Simulation summary

Formula; Symmetry; System; Functional; Result
monoclinic CoLi₂O₈S₂; P2₁/c; 600 K; r2SCAN+U; "frequency below which heat is carried in 100 nm grains (50%) 67 cm-1; frequency below which heat is carried in 100 nm grains (90%) 193 cm-1"
tetragonal AlBiGaSe₄; P4/nnc; 300 K; r2SCAN+rVV10; "cubic forces at classical thermal displacements percent of harmonic 17; four phonon percent of heat carrying phonons scattering 6; tunnelling percent of conductivity 4"